Calculated properties

V11Ir (space group No. 71) by HSE06 (remark: doubtful: it includes the strain energy of another functional's geometry) → E_form -0.24 eV/atom